Simulation summary

- CaPt3B (space group No. 99): DFT (r2SCAN) bulk modulus B_0 171 GPa
- CuZn2AlS4 (space group No. 121): hybrid DFT (HSE06) theoretical VBM–CBM gap 3.14 eV
- BaGeTeO6 (space group No. 188): a photodiode's simulation (drift-diffusion, with HSE06's gap and AMSET on r2SCAN's bands) (remark: for evenly absorbed light, since the calculation absorbs none) bandwidth (BW) as a photodiode 0.40 GHz, saturation photocurrent per unit area 82.7 A/cm²
- Mg2Si2As3P (space group C2): BSE on r2SCAN P K-edge linear dichroism 0.32 Mb, Bethe-Salpeter exciton binding energy E_b of the first P 1s absorption peak -0.2 eV